Compound	Symmetry	Case	Method	Result	measured
SbTe3Tl3	R3m, no. 160	-	r²SCAN	length of lattice vector a 11.07 Å; unit-cell parameter c 7.366 Å	-
Al2As3Ga (100)	Imm2, no. 44	12.1-Å-thick slab	PBEsol	theoretical band-gap energy 0.92 eV	-
BeCd3S2Se2	Cmm2, no. 35	-	HSE06@PBE	theoretical largest energy gap near the Fermi level 2.152 eV; theoretical gap between the highest occupied and lowest unoccupied levels 2.152 eV	-
CGeSiSn	P6_3mc, no. 186	Ga at the Ge position, 1-in-8 replacement	r²SCAN	length of lattice vector a 3.706 Å; unit-cell parameter c 12.42 Å; ⟨dNN⟩ (dopant site, 4-fold coordination) 2.396 Å; lattice volume change on a per-atom basis -0.040 %	-
AlGa2Sb3	Cm, no. 8	-	PBEsol+D3	theoretical largest energy gap near the Fermi level 0.475 eV; theoretical gap between the highest occupied and lowest unoccupied levels 0.475 eV	-
ordered Sn0.5Ge0.5 (0001)	P-6m2, no. 187	14.4 Å slab, dangling bonds saturated with H	LDA	DOS within ~0.2 eV of EF 0.019 states/eV per atom; surface energy referenced to the bulk and molecular H2 0.292 J/m^2	-
chalcopyrite CuInSe2 (110)	-	12.2-Å-thick slab	r²SCAN	electron affinity 4.42 eV	CuInSe2 (chalcopyrite, I-42d): electron affinity = 4.6 eV (300 K)
ordered NiGe0.25Si0.75	Pm, no. 6	As at the Si position (site 1 of 3), 1-in-12 replacement	PBEsol	DOS within ~0.4 eV of EF 0.326 states/eV per atom	-